Calculated properties

r²SCAN run on amorphous form of InGaZnO₄, Zn atom (bonded to 4 O; 2.88 Å from the defect) at interstitial H (charge -1; as H on metal; nearest metals Ga at 1.6 Å, Zn at 1.8 Å, Zn at 2.9 Å, Zn at 3.2 Å and Zn at 3.3 Å) (remark: such values missed their lab check; a learned potential made the glass; the structure isn't a minimum in HSE06; usually not the lowest form at this charge) finished: ⁶⁷Zn NMR quadrupolar coupling parameter C_Q = -31.9 MHz, quadrupolar asymmetry parameter η_Q = 0.74